galena (PbS) [Fm-3m, No. 225] / HSE06 / theoretical widest gap near the Fermi level: 0.791 eV / theoretical gap between filled and empty levels: 0.791 eV [measured: band gap 0.4 eV (bulk)]